Computed values

Task: estimate the DD-PBE0 on HSE06 geometries result for the gallium vacancy in alpha-GaN (charge -1, spin 1, about Cs symmetry, nucleus: Ga with 4 N at 1.87 to 2.01 Å, 4.68 Å from the atom with the most spin) (remark: the isotropic part lacks core polarization).
Answer: isotropic ⁶⁹Ga hyperfine coupling a -6.81 MHz and axial ⁶⁹Ga hyperfine coupling b (A∥ = a + 2b) 0.57 MHz

Task: estimate the ωB97M-V//ωB97X-D3(BJ) result for the gas-phase ion-pair formation e⁻ + AlH(NiPr2) → Al(NiPr2)⁺ + H⁻ + e⁻ (remark: not checked against measurements).
Answer: thermochemical threshold energy at 0 K 8.31 eV

Q: What does r²SCAN give for a Zn atom (bonded to 4 O; 3.72 Å from the defect) at an O vacancy holding one H (charge -1; as H on metal; the missing O was bonded to 1 Ga and 3 Zn; nearest metals Zn at 2.0 Å, Ga at 2.2 Å, Zn at 2.5 Å, Zn at 2.5 Å and Zn at 2.7 Å) in InGaZnO$_4$ in a low-density amorphous state at 5.53 g/cm³ (remark: such values missed their lab check; a learned potential made the glass; it may ionize in a larger cell; metals trap two of the electrons, and in HSE06 such forms are almost never as stable as charge +1)?
A: The quadrupole coupling C_Q of ⁶⁷Zn is 25.0 MHz and the field-gradient asymmetry η is 0.65.

Task: estimate the rev-vdW-DF2 result for tricarbonyl(2,3-dimethylbutadiene)ruthenium adsorbed on W(110), with half a layer of O in threefold hollows (2×1) (non-dissociative adsorption, θ = 0.88 nm⁻²) (remark: at best metastable, as a reacted form is lower in r2SCAN+rVV10).
Answer: shortest bond from adsorbate C to surface W 2.19 Å

Q: What does r²SCAN give for V_O with 2 added H near the a-Al$_2$O$_3$/a-In$_3$GaZn$_2$O$_8$ interface (5.2 Å from interface 1 on the amorphous Al$_2$O$_3$ side) (remark: one site in one model; a nearby site is lower; a lower state of another sort isn't counted; a lower structure may be missing; the passivant doesn't stay bonded at the defect; not checked against measurements)?
A: The binding energy (positive if bound) relative to 2 free H atoms (Fermi level at the VBM of amorphous In3GaZn2O8) is 7.01 eV and the binding energy (positive if bound) relative to 2 free H atoms (Fermi level at mid-gap of amorphous In3GaZn2O8) is 5.83 eV.

Task: estimate the r2SCAN-D4//ωB97X-D3(BJ) result for the gas-phase dissociative ionization e⁻ + ZnCl(acac) → Zn(acac)⁺ + Cl + 2 e⁻ (acac: acetylacetonato) (remark: not checked against measurements).
Answer: thermochemical threshold energy at 0 K 11.48 eV

Task: estimate the PBE0-D3(BJ)//ωB97X-D3(BJ) result for the gas-phase dissociation Zr(NMe2)(OH)2 → Zr(NMe2)(OH) + OH (remark: not checked against measurements; a ground state's spin is unsure).
Answer: bond dissociation energy at 0 K 5.62 eV

Task: estimate the r2SCAN+rVV10 result for zincblende Ga$_{0.75}$Sc$_{0.25}$N with 8.33% B cation substitution (relaxed lattice parameters and positions (zero stress), one Ga$_{32}$Sc$_{12}$B$_4$N$_{48}$ SQS, no configurational averaging).
Answer: effective coordination number of Ga 4.0, mean bond length of Ga 1.954 Å, effective coordination number of Sc 4.0, mean bond length of Sc 2.070 Å, effective coordination number of B 3.2 and mean bond length of B 1.540 Å

Q: What does PBEsol on HSE06 geometries give for La on Al's site in alpha-Al2O3 (R-3c) (charge +2, spin 1, about C1 symmetry, nucleus: O with 4 Al at 1.86 to 1.99 Å, 2.57 Å from the atom with the most spin)?
A: The isotropic ¹⁷O hyperfine coupling a is -1.52 MHz, the axial ¹⁷O hyperfine coupling b (A∥ = a + 2b) is -4.24 MHz, the quadrupole coupling eQVzz/h of ¹⁷O is 1.70 MHz and the net spin on the atom (in its Voronoi cell) is 0.052 electrons.

Task: estimate the optB88-vdW//rev-vdW-DF2 result for the bond scission of adsorbed CH$_3$C(O)CHO that gives CH$_3$C(CH)O* and O* on copper (111) (remark: not checked against measurements).
Answer: reaction energy (each species adsorbed separately) 0.33 eV

Q: What does r2SCAN+rVV10 give for a threefold-coordinated Si with two C and one N neighbours and an unpaired dangling bond, near the nitrided SiO<sub>2</sub>/4H-SiC(11-20) interface (0.6 Å into the 4H-SiC from interface 2, total charge 0, reaction: Si• + H2 → Si-H + H) (remark: one path at one site in one model; the same calculation in HSE06 missed its lab check)?
A: The energy of the initial state relative to the neutral dangling bond alone and H2 in the gas is 0.28 eV and the reaction energy from separated reactants to separated products is 0.70 eV.

Task: estimate the HSE06 at r2SCAN's lattice result for a pair made of carbon on the silicon site and a sulfur-for-carbon substitution in 4H-SiC (4H host, defect with charge 0 and Cs point-group symmetry).
Answer: mean distance from C to 3 C neighbours (for the defect's C) 1.613 Å

Q: What does scalar-relativistic LDA give for a pair of neutral I and Os atoms in vacuum (lowest-lying state found, classical elastic scattering, repulsive part of the interaction, vs. relative kinetic energy) (remark: not checked against measurements)?
A: The momentum-transfer cross section (at 100 eV) is 5.68 Å², the momentum-transfer cross section (at 300 eV) is 3.76 Å², the momentum-transfer cross section (at 1000 eV) is 2.17 Å² and the momentum-transfer cross section (at 3000 eV) is 1.23 Å².

Q: What does r2SCAN+rVV10 give for vacancy-compensated Ca-doped ZrO$_2$ (monoclinic, P21/c) with 3.12% Ca on cation sites and 1.56% vacancies on O sites (relaxed lattice parameters and positions (zero stress), one Zr$_{31}$CaO$_{63}$ SQS, no configurational averaging)?
A: The mean Born effective charge of Ca is 2.55 e, the mean Born effective charge of Zr is 5.27 e and the mean Born effective charge of O is -2.63 e.

Q: What does rev-vdW-DF2 give for gaseous Ti(C11H19O4)2(NEt2)2 (C11H19O4 has SMILES CC(C)(C)OC(=O)C=C([O-])OC(C)(C)C) (from the crystal with space group P-1, 4 formula units per primitive cell, an ordered model of a disordered crystal)?
A: The dipole moment is 0.68 D, the mean Ti-O bond length is 2.063 Å and the mean Ti-N bond length is 1.939 Å.

Task: estimate the G0W0 from r2SCAN + r2SCAN relaxation energies result for Nb on Zr's site in ZrO2 (P42/nmc) (remark: less sure for a partly filled d or f shell; the host's gap may be too narrow; not converged with the cell's size; not checked against measurements).
Answer: transition level above valence band (+1/0) 4.21 eV

Q: What does harmonic transition-state theory on optB88-vdW//rev-vdW-DF2 give for the reaction Ru(C2H5)Cp(CO)2* + O* → Ru(C2H4)Cp(CO)2* + OH* on Ru(0001) (remark: the same calculation in rev-vdW-DF2 missed its lab check on barriers)?
A: The log10 of the forward rate constant in s⁻¹ (200 °C, per site at unit coverages) is -4.2, the log10 of the forward rate constant in s⁻¹ (300 °C, per site at unit coverages) is -1.2, the log10 of the forward rate constant in s⁻¹ (400 °C, per site at unit coverages) is 0.8 and the log10 of the backward rate constant in s⁻¹ (300 °C, per site at unit coverages) is -8.6.

Q: What does transition-state theory on r2SCAN+rVV10 give for the reaction C6H6N* + H2 → aniline + H* at a full inhibitor layer of aniline (bound by aniline + OH* → C6H6N* + H2O; 4.2 per nm²) on amorphous HfO$_2$ with 6.7×10¹⁴ OH/cm² (surface cell area 1.19 nm², p = 10 Pa) (remark: this method missed its lab check on layers' densities and losses; a lower path may exist; one patch of a glass that a learned potential made)?
A: The Arrhenius activation energy of the reaction from the adsorbed state (250 °C) is 1.01 eV, the log10 of the prefactor of the reaction from the adsorbed state in s⁻¹ (250 °C) is 11.7, the log10 of the rate constant of the reaction from the adsorbed state in s⁻¹ (250 °C) is 2.0 and the log10 of the reaction probability per collision (250 °C) is -13.1.

Q: What does rev-vdW-DF2 give for HCN on the mixed cobalt/silicon-terminated CoSi$_2$ (110) surface (remark: this method missed its lab check on binding energies)?
A: The harmonic free energy of adsorption at 10 Pa (200 °C) is -0.19 eV, the harmonic free energy of adsorption at 10 Pa (300 °C) is 0.07 eV and the harmonic free energy of adsorption at 10 Pa (400 °C) is 0.33 eV.

Q: What does HSE06 on r2SCAN geometries give for an In atom (bonded to 5 O; 3.14 Å from the defect) at interstitial H (charge -1; as a hydroxyl; nearest metals In at 2.5 Å, In at 2.5 Å, In at 2.8 Å, In at 3.0 Å and In at 3.1 Å) in amorphous In-Ga-O with In:Ga = 3:1 (remark: such values missed their lab check, which had only other elements; a learned potential made the glass; it may ionize in a larger cell; metals trap two of the electrons, and in HSE06 such forms are almost never as stable as charge +1; includes a lasting rearrangement of the glass)?
A: The quadrupole coupling C_Q of ¹¹⁵In is 310 MHz.

Task: estimate the DFT-LDA result for Pca2₁ HfO$_2$ with 6.25% Si on the cation sites (cell and ions relaxed to zero stress, single Hf$_{30}$Si$_2$O$_{64}$ SQS cell, single-domain state, 1 along the long axis, 3 along P measured from the fluorite phase) (remark: not checked against measurements).
Answer: piezoelectric constant e33 -1.78 C/m², piezoelectric constant e31 -2.01 C/m², piezoelectric constant e32 -1.57 C/m², piezoelectric constant e15 -0.44 C/m² and piezoelectric constant e24 1.04 C/m²

Q: What does transition-state theory on r2SCAN+rVV10 give for the reaction SiH2Cl2(g) → SiH2Cl* + Cl* (dissociative adsorption; SiH2Cl goes to the Ge atom and Cl to the Si atom) at two neighbouring rebonded atoms at a step's foot (bare Si and bare Ge) on 2×1-reconstructed Si(001) with rebonded SB steps, otherwise H-terminated (4.73 nm² supercell) (remark: this method missed its lab check on barriers; a barrierless path may exist)?
A: The log10 of the rate of crossing the barrier in s⁻¹ (from the gas at 1 Torr, per free site, 400 °C) is 3.5, the log10 of the rate of crossing the barrier in s⁻¹ (from the gas at 1 Torr, per free site, 600 °C) is 3.1, the log10 of the rate of crossing the barrier in s⁻¹ (from the gas at 1 Torr, per free site, 800 °C) is 2.9, the log10 of the rate of crossing the barrier in s⁻¹ (from the gas at 1 Torr, per free site, 1000 °C) is 2.7, the log10 of the rate constant of crossing the barrier in s⁻¹ (from the adsorbed state, 400 °C) is 11.5 and the log10 of the rate constant of crossing the barrier in s⁻¹ (from the adsorbed state, 600 °C) is 11.6.

Q: What does CCSD(T)//ωB97X-D3(BJ) give for dissociative electron attachment to gas-phase TiCl(OH) forming OH⁻ and TiCl (remark: not checked against measurements)?
A: The thermochemical threshold energy at 0 K is 3.71 eV.

Task: estimate the ωB97M-V//PBE0-D3(BJ) result for gaseous Fe(hfac)2 (hfac: hexafluoroacetylacetonato).
Answer: ground-state spin multiplicity 5

Q: What does ωB97X-D3(BJ) give for gaseous IrHF3⁺ (singlet, cation of: trifluorohydridoiridium)?
A: The zero-point energy is 0.430 eV, the lowest harmonic wavenumber is 191 cm-1 and the highest harmonic wavenumber is 2484 cm-1.

Task: estimate the r2SCAN with semicore states result for amorphous In-Zn-O with In:Zn = 1:3 (defectless) (remark: such values missed their lab check; a learned potential made the glass).
Answer: mean size of the quadrupole coupling C_Q of ⁶⁷Zn (highest of 4 quenched samples) 21.8 MHz and scatter (1σ) of the mean size of the quadrupole coupling C_Q of ⁶⁷Zn (over 4 quenched samples) 0.6 MHz

Task: estimate the r2SCAN (VASP) result for the As-on-Si substitutional defect at the (0001)-plane I3 (T2) SF in Si (P6$_3$/mmc, hexagonal) (in the q = +1 charge state).
Answer: Bader charge of As (on the site nearest the fault plane) -1.1 e, shortest As-Si distance (on the site nearest the fault plane) 2.415 Å, displacement of As off its site (on the site nearest the fault plane) 0.00 Å, Bader charge of As (far from the fault) -1.1 e, shortest As-Si distance (far from the fault) 2.415 Å and displacement of As off its site (far from the fault) 0.01 Å

Task: estimate the HSE result for titanium on a lattice site in diamond-cubic Ge (energetically preferred configuration in each charge state).
Answer: relaxation volume (charge 0) 7.3 Å³, slope of the formation energy with tensile biaxial strain in the (001) plane (charge 0) -43 meV/% and slope of the formation energy with tensile strain under uniaxial stress along [110] (charge 0) -21 meV/%

Task: estimate the r²SCAN result for an O-vacancy defect with NH added, near the a-Al$_2$O$_3$/a-InGaZnO$_4$ heterointerface (1.5 Å from interface 1 on the amorphous InGaZnO$_4$ side) (remark: one site in one model; shallow levels aren't counted; the passivant doesn't stay bonded at the defect; includes a wider rearrangement of the stack).
Answer: stable charge with the Fermi level at the VBM of amorphous InGaZnO4 4 e and stable charge with the Fermi level at the CBM of amorphous InGaZnO4 0.00 e

Q: What does rev-vdW-DF2 give for solid Al3(C4H9O)3Cl6 (C4H9O has SMILES CCCC[O-]) (P$\bar{1}$ molecular crystal, primitive cell of 4 formula units, disorder represented by an ordered model)?
A: The density is 1.458 g/cm³.

Task: estimate the transition-state theory on rev-vdW-DF2//r2SCAN+rVV10 result for the reaction AsH3(g) → AsH2* + H* (dissociative adsorption) at the two atoms of one dimer (bare Si and bare Si) on clean Si(001)-(2×1) with a single subsurface P dopant atom just under the site (2.36 nm² supercell) (remark: r2SCAN+rVV10 missed its lab check on barriers; a lower path may exist).
Answer: log10 of the rate of crossing the barrier in s⁻¹ (from the gas at 1 Torr, per free site, 400 °C) 3.7, log10 of the rate of crossing the barrier in s⁻¹ (from the gas at 1 Torr, per free site, 600 °C) 3.4, log10 of the rate of crossing the barrier in s⁻¹ (from the gas at 1 Torr, per free site, 800 °C) 3.2 and log10 of the rate of crossing the barrier in s⁻¹ (from the gas at 1 Torr, per free site, 1000 °C) 3.1

Q: What does DD-r2SCAN give for nickel in an interstitial position in zinc blende GaAs (M$_{tot}$ = 1 μ_B at q = +1, M$_{tot}$ = 0 μ_B at q = 0, metastable state at q = 0) (remark: such values missed their lab check)?
A: The vertical emission energy if radiative (electron capture at charge +1) is 0.29 eV, the vertical photoionization energy (electron release from charge 0) is 1.02 eV, the vertical emission energy if radiative (hole capture at charge 0) is 0.32 eV and the vertical photoionization energy (hole release from charge +1) is 1.06 eV.